Simulation summary

Formula  Symmetry  Case  Method  Remark  Result
Cu diffusion along the Σ13 (31-40)[0001] symmetric tilt grain boundary in hcp Ru  -  -  RPBE  the same calculation in r2SCAN missed its lab check  segregation energy from its most stable site in bulk Ru (negative if bound) -0.64 eV
InGaZnO4  P2/m, #10  O_i-Al_Zn associate, ordered cations, spin moment of 1 μB in the 0 charge state and 0 μB in the -1 charge state  r2SCAN meta-GGA  one charge is never the lowest (negative U); such barriers missed their lab check, and real ones can be far lower  classical capture barrier from the configuration-coordinate curves (electron capture at charge 0) 0.06 eV; Marcus capture barrier (electron capture at charge 0) 0.03 eV; Marcus capture barrier (hole capture at charge -1) 0.01 eV
bare AlN(10-10) surface  -  ordered monolayer of the phosphonic acid C11H26NO3P (R-PO(OH)2 → RPO3H* + H*, R = 11-aminoundecyl, H* on a surface anion), surface density 4.32 molecules per nm², 2 in each cell  optB88-vdW on rev-vdW-DF2 geometries  this kind of calculation missed its lab check; such changes were mostly too negative; protons moved, so the layer isn't quite the equation's product; the molecules pull a cation off the surface, and may etch it  change in work function on coating (the step in the vacuum level, with no band bending) -1.65 eV
In-Ga-Zn oxide (amorphous, 3:1:1 metal atomic ratio)  -  Ga atom (neighbours O at 1.88, 1.99, 2.03 and 2.06 Å; H at 1.58 Å; nearest metal Zn at 2.92 Å; 1.58 Å from the defect) at an O vacancy holding one H (charge +1; as H on metal; the missing O was bonded to 1 In and 2 Ga; nearest metals Ga at 1.9 Å, Ga at 2.2 Å, In at 2.8 Å, In at 3.4 Å and In at 3.5 Å)  r2SCAN meta-GGA  not checked against measurements; a learned potential made the glass; without the cell's charged background, about 0.2 eV higher per unit of positive charge; with the core hole its sign may differ  initial-state Ga 1s binding-energy shift (relative to its element's mean in the defect-free film) -0.21 eV; initial-state Ga 1s binding-energy shift (relative to the same atom without the defect) 0.05 eV
wurtzite GaN  -  O_N-B_Ga associate, charge +1, Cs symmetry, local vibrational mode: the 3rd highest of 10, mostly of atoms other than the defect's B and O  r2SCAN meta-GGA  -  share of the mode's kinetic energy (on an N 1.54 Å from the defect's B) 0.33; share of the mode's kinetic energy (on an N 1.53 Å from the defect's B, the higher in share of 2 such) 0.30; share of the mode's kinetic energy (on an N 1.53 Å from the defect's B, the lower in share of 2 such) 0.30
a free-standing (011) film of 12 cation layers cut from polar orthorhombic (Pca21) HfO2  -  polar axis c, 1×2 cell, with 1 × (O²⁻ added on the positive face and O²⁻ taken off on the negative face) per 74 Å² cell  r2SCAN on r2SCAN+rVV10 geometries  not checked against measurements; the bare film is only metastable  energy change from the bare film (per pair of charges put on the faces, negative if favorable) -2.831 eV
O vacancy carrying 2 added H near the interface of an Al2O3 layer on As-terminated In0.5Ga0.5As(001)  -  1.0 Å deep in a-Al2O3 from interface 1 (top As-terminated (001) surface of In0.5Ga0.5As)  r2SCAN meta-GGA  one site in one model; includes a wider rearrangement of the stack; not checked against measurements  binding energy (positive if bound) relative to 2 separate atoms of interstitial H 5.0 Å into the amorphous Al2O3 (Fermi level at the VBM of In0.5Ga0.5As) 0.45 eV; binding energy (positive if bound) relative to 2 separate atoms of interstitial H 5.0 Å into the amorphous Al2O3 (Fermi level at mid-gap of In0.5Ga0.5As) 0.26 eV; binding energy (positive if bound) relative to 2 separate atoms of interstitial H 5.0 Å into the amorphous Al2O3 (Fermi level at the CBM of In0.5Ga0.5As) 0.07 eV
Al7BN8  Cm, #8  Na_Al center, ordered alloy, Wyckoff position 4b coordinated by 4 N atoms at 1.90 Å on average, using elemental reservoirs  r2SCAN with HSE06 band edges  a lower state may be missing; not converged with the cell's size; not checked against measurements  formation energy with Fermi level in mid gap 5.07 eV; most stable charge with Fermi level in mid gap -2 e